Simulation summary

1. As$_4$SiSnZn$_2$ in I$\bar{4}$2m, no. 121, (100) surface plane, film 11.4 angstroms in thickness: HSE06 computed smallest direct gap 1.099 eV